First-principles data

monoclinic HfO2 (P21/c), Lu on Hf's site next to Mg on Hf's site; r²SCAN (remark: the host may rearrange around Lu_Hf–Mg_Hf(-1)); E_bind (> 0 is attractive) for (Lu_Hf–Mg_Hf)′ from Lu_Hf′ + Mg_Hf^×: 0.32 eV
alpha-quartz silicon(IV) oxide, hydrogen-fluorine pair (H_i–F_i); PBE0 (remark: F_i can rearrange into a lower defect); E_bind (> 0 is attractive) for (F_i–H_i)^• from F_i^× + H_i^•: 0.37 eV; E_bind (> 0 is attractive) for (F_i–H_i)^× from F_i′ + H_i^•: 2.32 eV; E_bind (> 0 is attractive) for (F_i–H_i)′′ from F_i′ + H_i′: -0.49 eV